First-principles data

At the optB88-vdW//rev-vdW-DF2 level, the reaction OH* → H* + O* on Rh(211) precovered with 7.5 O per nm² (1.07 nm² cell) (remark: the same calculation in rev-vdW-DF2 missed its lab check on clean surfaces' barriers) shows a forward barrier E_a,fwd, referenced to the adsorbed reactant of 1.29 eV, a reverse barrier height, E_b,rev, from products at infinite separation on the surface of 0.37 eV and a ΔE_TS relative to the clean surface (gas-phase reference for both) of 0.80 eV.

According to transition-state theory on ωB97M-V//r2SCAN+rVV10, the reaction C3H9Si* + H2 → C3H10Si + H* at a full inhibitor layer of hexamethyldisilazane (bound by SiMe3(NHSiMe3) + H* → SiC3H9* + SiC3H11N; 2.8 per nm²) on OH-terminated amorphous SiO2 (4.1 OH nm⁻²) (10 Pa gas pressure, 1.45 nm² cell) (remark: r2SCAN+rVV10 missed its lab check on layers' densities and losses; one patch of a glass that a learned potential made; the loss may only thin the layer; the slab has a lower form) has a base-10 logarithm of the per-site net rate in s⁻¹ at 150 °C, assuming no competing reactions of -28.4, a base-10 logarithm of the per-site net rate in s⁻¹ at 250 °C, assuming no competing reactions of -22.4, a base-10 logarithm of the per-site net rate in s⁻¹ at 350 °C, assuming no competing reactions of -18.3 and a base-10 logarithm of the per-site net rate in s⁻¹ at 450 °C, assuming no competing reactions of -15.4.

According to r2SCAN+rVV10, MoF6 adsorbed on bare W(110) (1.13 nm² cell) has a ΔE_ads for the molecularly adsorbed state (negative = stable) of -3.48 eV.

At the r2SCAN+rVV10 level, the band of the Hf-N stretch of N bonded to two C and Hf (mixed with the rock of CH3 bonded to C; skeletal bend at N bonded to two C and Hf; 2 modes per cell) at the reacting site after the step Hf(NEtMe)4 → Hf(NEtMe)3* + NEtMe* on clean p(2×2)-reconstructed Si(100) surface with asymmetric dimers (1.2 nm² surface cell) (remark: the product may have lower forms) shows a min. harmonic freq. in the band of 576 cm⁻¹ and a highest harmonic frequency in the band of 584 cm⁻¹.

According to transition-state theory on rev-vdW-DF2//r2SCAN+rVV10, Mo(CO)6 adsorbed on H-terminated Si0.5Ge0.5(100)-(2×1) (one H per dimer atom) (10 Pa gas pressure, 1.22 nm² cell) (remark: not checked against measurements; one random arrangement of the alloy) has a log10 θ_eq of the intact molecule at 250 °C, neglecting reactions of -10.1.

According to r2SCAN + spin-orbit coupling, YTe3 in Cmcm (r2SCAN structure, axes a < c < b) (remark: without dispersion, so weakly bound layers or chains may lie too far apart) has an average carrier speed at the Fermi level of 14.6 ×10⁵ m/s.

According to LAK on r2SCAN geometries, an O atom (bonded to 4 In at 2.12 to 2.27 Å) in amorphous In-Ga-Zn-O (In:Ga:Zn = 4:2:3) (no defects, quench #4) (remark: such values missed their lab check; a learned potential made the glass) has a ¹⁷O quadrupole coupling constant (C_Q) of -3.26 MHz.

According to transition-state theory on RPBE//r2SCAN+rVV10, the ligand transfer F* + Hhfac → hfac* + HF, which hands hfac to a top Al atom (originally bonded to 2 O and 2 F) on amorphous Al2O3 (7.2 F nm⁻²) (1.11 nm² supercell) (remark: r2SCAN+rVV10 missed its lab check on barriers; a lower path may exist; one patch of a glass that a learned potential made; the barrier may be largely the molecule's release from another site; the surface is metastable, as it has a lower form) has a log10(rate/s⁻¹) per free site, from the gas at 1 Torr and 150 °C of -13.7, a log10(rate/s⁻¹) per free site, from the gas at 1 Torr and 250 °C of -11.3, a log10(rate/s⁻¹) per free site, from the gas at 1 Torr and 350 °C of -9.6, a base-10 logarithm of the forward rate constant in s⁻¹ at 150 °C, with the adsorbed state as the initial state of -2.5, a base-10 logarithm of the forward rate constant in s⁻¹ at 250 °C, with the adsorbed state as the initial state of 0.4 and a base-10 logarithm of the forward rate constant in s⁻¹ at 350 °C, with the adsorbed state as the initial state of 2.4.

According to PW6B95-D3(BJ)//ωB97X-D3(BJ), the gas-phase reaction Ti(N(CH3)2)4 + SiH(NH2)3 → TiH(N(CH3)2)3 + Si(NH2)3(N(CH3)2) (second reactant: a molecular model of a hydride on nitride; surface modeled: silicon nitride) (remark: not checked against measurements) has a ΔH‡(298 K) relative to separated reactants on the singlet surface of 46.5 kJ/mol.

According to PBE0-D3(BJ)//ωB97X-D3(BJ), gaseous ZrCl(OEt) (name: chloro(ethoxo)zirconium) (remark: the singlet is spin-contaminated, so the true gap may differ much; a ground state's spin is unsure) has a singlet–triplet electronic energy gap (E_S − E_T) of 0.12 eV.

At the r2SCAN level, layered hexagonal (held flat) GaN with B on 4.17% of the cation sites (clamped to the wurtzite phase's (0001) plane at -3% biaxial strain, one quasi-random Ga46B2N48 cell) (remark: not checked against measurements) shows a relative energy (wurtzite film = 0) of 615.1 meV per formula unit.

According to ωB97M-V//ωB97X-D3(BJ), the gas-phase ion-pair formation e⁻ + SiH(OH)3 → Si(OH)3⁺ + H⁻ + e⁻ (remark: not checked against measurements) has a thermochemical threshold at 0 K of 9.99 eV.